Calculated properties

compound	symmetry	system	functional	energy relative to the unstrained cell [meV/atom]	mean in-plane stress, positive in tension [GPa]
KSrHfBiO6	F-43m	-0.75% biaxial strain in the (111) plane	PET-OMat-S+D3(BJ) (machine-learned potential)	1.248	-1.882